1. polar orthorhombic (Pca21) Hf₀.₅Zr₀.₅O₂ with Gd on 6.25% of the cation sites and compensating vacancies on 1.56% of the O sites, all stresses relaxed to zero, one SQS model Hf₁₅Zr₁₅Gd₂O₆₃, homogeneous (not domain-wall) switching with polar and spacer layers swapped: GGA-PBEsol (remark: not checked against measurements) energy barrier for polarization reversal 46.0 meV per formula unit, energy of the switched state relative to the initial state, with the dopant sites unchanged 18.3 meV per formula unit, half of the polarisation reversal 2P_s along the c-axis 48.7 μC/cm2
2. polar orthorhombic (Pca21) Hf₀.₅Zr₀.₅O₂ with Al on 6.25% of the cation sites and compensating vacancies on 1.56% of the O sites, (001) film, +2% biaxial strain, one Hf₁₅Zr₁₅Al₂O₆₃ SQS, lowest-barrier unconstrained switching path found, 32 f.u.: GGA-PBEsol (remark: not checked against measurements; the path passes a structure below both polar states; its saddle is one of uniform reversal) energy barrier for polarization reversal 27.7 meV per formula unit
3. polar orthorhombic ZrO₂ (space group Pca2₁), stress-free, uniform polarization reversal with oxygen crossing the cation planes, through Pbcm: HSE06 on r2SCAN+rVV10 geometries (remark: not checked against measurements) energy barrier for polarization reversal 163.8 meV per formula unit
4. polar Pca2₁ phase of Hf₀.₅Zr₀.₅O₂ with 12.5 cat.% Y and 12.5 cat.% Nb, fully relaxed, one Hf₁₂Zr₁₂Y₄Nb₄O₆₄ SQS, uniform shift-across (SA) switching path through Pbcm, O passing through the cation planes: r²SCAN (remark: not checked against measurements) energy barrier for polarization reversal 138.9 meV per formula unit, energy of the switched state relative to the initial state, with the dopant sites unchanged 0.8 meV per formula unit, half of the polarisation reversal 2P_s along the c-axis 69.1 μC/cm2